Calculations on a gain peak (mostly the antisymmetric Si-O stretch of O bonded to two Si) in the infrared difference spectrum (after less before, reacting groups only, field normal to the surface, 20 cm-1 line width) of the step O-SiMe3* + SiH2(NEt2)2 → O-SiH2(NEt2)* + SiMe3(NEt2) (earlier: SiMe3(NMe2) binds at O-H and loses NMe2 as HNMe2) on OH-terminated α-cristobalite SiO2(101) with 4.9 single Si-OH groups per nm² (1.6 nm² cell) with r²SCAN+rVV10 (remark: not checked against measurements; the product may have lower forms) yield a per-cell gain in infrared absorption intensity, given as that of one equally tall line of 310 km/mol.